DFT results

crystal & case & theory & remark & log10 of the uptake rate on Ru(0001) over that on HfO2 (150 °C) & log10 of the uptake rate on Ru(0001) over that on HfO2 (250 °C) & log10 of the uptake rate on Ru(0001) over that on HfO2 (350 °C) \\
\hline
clean Ru(0001) vs. amorphous HfO$_2$ with 6.7 OH/nm² & initial uptake of tetrakis(tert-butoxo)hafnium with no inhibitor, precursor at 10 Pa & transition-state theory on optB88-vdW//r²SCAN+rVV10 (no better than guessing on published processes) & r2SCAN+rVV10 missed its lab check on sticking probabilities; first steps on ideal surfaces, not a film's selectivity; one patch of a glass that a learned potential made; this approach missed its lab check on selectivity; uptake on Ru(0001) may be too high & 0.0 & 0.0 & 0.0 \\